Calculated properties

crystal; space group; system; method; volume per atom [Å^3/atom]
monoclinic Ta₄MoRuC₂N₄; Cm; ε_biax = +0.5% in the (001) plane; optPBE-vdW; 11.8